Computed values

Task: estimate the r²SCAN result for tetragonal P42/nmc ZrO2 co-doped with Ga on 6.25% of cation sites and F on 3.12% of anion sites (stress-free, Zr30Ga2O62F2 SQS supercell, one configuration) (remark: not checked against measurements).
Answer: orientationally averaged ε_∞ 4.89

Task: estimate the PBEsol ΔSCF on r2SCAN+rVV10 geometries result for a Cl atom (bonded to Al of the surface) of reacted HCl (split into Cl (on Al) and H (on N)) on bare AlN (10-10) substrate (at a coverage of 1.08/nm²) (remark: its lab check passed, but had no case like this; other products may be lower).
Answer: Cl 2p3/2 XPS peak position on a binding-energy scale zeroed at the adsorbate-free surface's vacuum level and calibrated with one measured line 203.43 eV

Task: estimate the r²SCAN result for an O atom (bonded to 3 In; 3.82 Å from the defect) at an O vacancy (charge +2; the missing O was bonded to 4 In; nearest metals In at 2.5 Å, In at 2.6 Å, In at 2.6 Å, In at 2.8 Å and In at 3.3 Å) in a-In2O3 (remark: such values missed their lab check; a learned potential made the glass).
Answer: C_Q (e²qQ/h) of ¹⁷O -2.07 MHz and EFG asymmetry parameter η 0.47

Task: estimate the transition-state theory on PBE0-D3(BJ) result for the gas-phase reaction SiH2Br2 + HF → SiHFBr2 + H2 (remark: not checked against measurements; the barrier from the reactants' complex may be much higher).
Answer: log10(k_obs/s⁻¹) under pseudo-first-order conditions, 100 Pa co-reactant, 200 °C -10.0, log10(k_obs/s⁻¹) under pseudo-first-order conditions, 100 Pa co-reactant, 300 °C -7.7 and log10(k_obs/s⁻¹) under pseudo-first-order conditions, 100 Pa co-reactant, 400 °C -6.1

Q: What does r²SCAN give for a Ga atom (bonded to 4 O at 1.83 to 1.86 Å) in amorphous InGaZnO4 of low density (5.24 g/cm³) (defect-free, quenched sample 3) (remark: such values missed their lab check; a learned potential made the glass)?
A: The nuclear quadrupole coupling constant C_Q of ⁷¹Ga is 10.3 MHz and the EFG asymmetry parameter η is 0.35.

Q: What does r2SCAN+rVV10 on rescaled rev-vdW-DF2 geometries give for Ag_Mo in MoSi2(112) (tetragonal, Si-terminated, site depth 5.0 Å) (remark: the same calculation in rev-vdW-DF2 missed its lab check on pure metals)?
A: The substitution energy of Ag for Mo relative to bulk Ag and bulk Mo is 4.13 eV.

Task: estimate the LDA result for polar orthorhombic Hf0.5Zr0.5O2 (space group 29) with cation-site Yb at 12.5% and compensating O vacancies on 3.12% of the O sublattice (stress-free, one Hf14Zr14Yb4O62 SQS, monodomain, 1 = long axis, 3 = polarization direction with fluorite as the nonpolar reference) (remark: not checked against measurements; functionals disagree widely).
Answer: piezoelectric stress constant e33 -0.72 C/m²

Q: What does scalar-relativistic CCSD(T) give for a free pair of neutral zinc and molybdenum atoms (vs. E_cm, classical scattering on the repulsive part of V(r), lowest state found) (remark: not checked against measurements)?
A: The transport cross section at 100 eV is 4.15 Å², the transport cross section at 300 eV is 2.55 Å², the transport cross section at 1000 eV is 1.41 Å² and the transport cross section at 3000 eV is 0.763 Å².